Within HSE, ordered LaNi<sub>2</sub>Ga<sub>0.5</sub>Al<sub>1.5</sub> [P-4m2] (on the lattice of La2Pt4GaAl3) is found to have an electronic density of states near the Fermi level (within about 0.2 eV) of 0.693 states/eV per atom.